- thortveitite-type Sc2Ge2O7 (C2/m): rigid-ion Morse (force field) (remark: without LO-TO splitting) highest-frequency Γ mode without LO–TO splitting 1054 cm-1
- CsCl-type MnRh, under biaxial strain of +2.4% in the (110) plane: DFT (r2SCAN) ρ 9.219 g/cm^3, average distance from each atom to its closest neighbor 2.608 Å, shortest center-to-vertex distance in the Mn coordination polyhedron 2.608 Å, longest center-to-vertex distance in the Mn coordination polyhedron 2.680 Å, strain along the (110) plane normal -1.784 %
- Ti3Ir2CuGa2Al (Amm2): DFT (r2SCAN) (remark: doubtful) total EPC strength λ 0.255, electron mean free path at 300 K 6.872 nm
- MoO2Cl2 (dichlorodioxomolybdenum(VI)) (Cc): r2SCAN+rVV10 ρ 3.169 g/cm^3, average distance from each atom to its closest neighbor 1.949 Å, length of lattice vector a 14.30 Å, b 3.928 Å, unit-cell parameter c 7.700 Å, angle between the a and c axes of the conventional cell 105.5 deg; vs expt.: MoO2Cl2 (phase not stated): density = 3.31 g/cm³ (290 K)